Gd2Cr2C3 in C2/m / r²SCAN / magnetic moment: 0.00 μB per atom
Cl3RbZn in Cmc2_1, #36 / r2SCAN+rVV10 / electron effective mass: 0.43 electron masses
Mn2GaCrO6 in P1 / r2SCAN+U / elastic constant (C44): 63.8 GPa / elastic constant (C55): 108 GPa / elastic constant (C66): 50.1 GPa / elastic constant (C14): 26.7 GPa / elastic constant (C15): 5.9 GPa / elastic constant (C16): 7.8 GPa
S5Sb2Te in Cmcm, #63 / HSE / theoretical band gap: 0.68 eV
AlBa2Ni2 in C2/c, #15 / r²SCAN / elastic constant (C46): 4.8 GPa
AsLiRa in P6_3/mmc, #194 / r2SCAN+rVV10 / bulk over shear modulus: 1.35 / longitudinal sound speed: 3.53 km/s / transverse sound speed: 2.16 km/s / mean sound speed: 2.38 km/s / Debye temperature: 231 K / minimum lattice thermal conductivity: 0.46 W/(m K)
NbNi9In2 in P4/mmm / r²SCAN / electrons per atom (filled shells, Nb 4d): 4.4 / band centre from the Fermi level (filled shells, Nb 4d): -3.40 eV / electrons per atom (filled shells, Ni 3d): 8.9 / band centre from the Fermi level (filled shells, Ni 3d): -1.81 eV / electrons per atom (filled shells, In 5s): 1.3 / band centre from the Fermi level (filled shells, In 5s): -6.67 eV
Y3Ir5B2 in P4/mbm / r²SCAN / volume: 15.8 Å³ per atom